First-principles data

| crystal | system | functional | remark | piezoelectrically stiffened longitudinal sound velocity along the c axis [km s⁻¹] |
|---|---|---|---|---|
| wurtzite GaN with Sc on 25% of the cation sites | stress-free, one quasi-random Ga36Sc12N48 cell | r2SCAN | not checked against measurements | 7.35 |
| wurtzite Al0.67Sc0.33N with Zn on 4.17% of the cation sites and O on 4.17% of the anion sites | stress-free, Al30Sc16Zn2N46O2 SQS supercell, one configuration | r2SCAN | - | 8.54 |
| wurtzite ZnO alloyed with Mg at 16.7% of the cation sites | (0001) film, biaxial strain ε = 0%, one quasi-random cation arrangement in a Zn40Mg8O48 cell | PBEsol | not checked against measurements | 6.52 |
| wurtzite-type AlN with zinc substituted on 16.7% and silicon on 16.7% of the cation sites | (0001) film, biaxial strain ε = -1%, one quasi-random cation arrangement in an Al32Zn8Si8N48 cell | r2SCAN | not checked against measurements | 10.50 |